Computed values

DFT-r2SCAN run on Sc2TiPt2In3 (Amm2) finished: average volume per atom = 19.5 Å^3/atom
r2SCAN+rVV10 run on Cs2TaBr4F2 (C2/m) finished: average volume per atom = 31.8 Å^3/atom